Computed values

## baddeleyite-type hafnium(IV) oxide, Hf-site Pd, charge +2, spin 1, about C1 symmetry, nucleus: O with 1 Pd at 2.10 Å and 3 Hf at 2.20 to 2.46 Å, 3.14 Å from the atom with the most spin
HSE results
a$_{iso}$(¹⁷O): -6.59 MHz
uniaxial hyperfine constant b of the oxygen-17 nucleus (A∥ = a + 2b): -4.69 MHz
quadrupolar coupling constant χ of oxygen-17: -5.48 MHz
asymmetry parameter of the electric-field-gradient (EFG) tensor: 0.30
atomic spin population (Voronoi partitioning): 0.055 electrons
integrated s spin density inside the atomic PAW sphere: 0.002 electrons